Simulation summary

| Formula | Symmetry | Case | Method | Adsorption energy of the undissociated H2O molecule with the r²SCAN meta-GGA [eV] |
|---|---|---|---|---|
| ScGaO3 | P63cm, No. 185 | (11-20) surface | r²SCAN | -1.03 |
| ZrTi7N8 | Fm-3m, No. 225 | (100) surface | r²SCAN | -0.63 |